Within rev-vdW-DF2, triclinic NCl [P-1, no. 2] is found to have an a-axis lattice constant of 3.746 angstrom, a unit-cell edge length b of 5.056 angstrom, a c lattice constant of 5.252 angstrom, a calculated density of 1.742 g/cm³, a mean nearest-neighbour distance of 1.559 angstrom and a minimum pair distance r_min around N sites of 1.111 angstrom.